{"formula": "TlNdVN₃", "sg": "P4/nmm", "case": "no spin", "xc": "r2SCAN", "formation enthalpy [eV/atom]": -0.93}
{"formula": "SrSn₂Se₅", "sg": "P2₁/m", "xc": "r2SCAN", "formation enthalpy [eV/atom]": -0.87}
{"formula": "HfSe", "sg": "R-3m", "case": "no spin", "xc": "r2SCAN+rVV10", "formation enthalpy [eV/atom]": -0.94}
{"formula": "TiCu₃P₂", "sg": "P-3m1", "xc": "r2SCAN+rVV10", "formation enthalpy [eV/atom]": -0.47}
{"formula": "CaAuGaO₄", "sg": "R3m", "xc": "r2SCAN", "formation enthalpy [eV/atom]": -1.52}
{"formula": "MnGaO₂(BO₃)", "sg": "P2₁/c", "xc": "r2SCAN+U", "formation enthalpy [eV/atom]": -2.19}
{"formula": "Sc4FeBe", "sg": "P2/m", "xc": "r2SCAN", "formation enthalpy [eV/atom]": 0.04}
{"formula": "NbMn₂Rh₃", "sg": "P-6m2", "xc": "r2SCAN", "formation enthalpy [eV/atom]": -0.30}